AgCo2Cu [R3m] by r2SCAN+rVV10 => average DOS within approximately ±0.2 eV of the Fermi level 0.527 states/eV per atom, mean Fermi speed 5.298 10⁵ m/s, spin polarisation of the electronic states near the Fermi level -49.03 %, maximum site-projected spin moment 1.970 μ_B
B2Ir3U [P6/mmm], Fe_{Ir} defect, on 1 of 18 sublattice sites by PBEsol (remark: doubtful) => energy of substitution 0.0 eV
InGa3Al2AsSb5 [P1] by HSE06 => mixing energy relative to Ga4Al2AsSb5 and In4Al2AsSb5 in the C2 structure 8.647 meV atom⁻¹
Al2Ba6Cu3Ga19 [P1], short dopant–dopant distance by rev-vdW-DF2 (remark: doubtful) => average DOS within approximately ±0.4 eV of the Fermi level 0.349 states/eV per atom
(110) Ga4PdSc5 surface [P4/mmm], d_slab = 7.0 Å by HSE06 => workfunction 3.9 eV
MoN [P3m1], Sn substituting for Mo, 1 in 18 by optPBE-vdW => average DOS within approximately ±0.4 eV of the Fermi level 0.558 states/eV per atom
Ca3Ge2O8Pb [C2] by HSE06 (remark: doubtful: the cell and its end members may not have kept one structure) => mixing energy relative to Ca2GeO4 and Pb2GeO4 in the Fddd structure 10.52 meV atom⁻¹
L12 GeNi3, Nb_{Ni} defect, on 1 of 24 sublattice sites by rev-vdW-DF2 (remark: doubtful: it includes the strain energy of another functional's geometry) => energy of substitution 0.9 eV